Pb$_{2}$CdSSe$_{2}$ (space group Imm2) by DFT (LDA) => formation energy per atom -0.51 eV per atom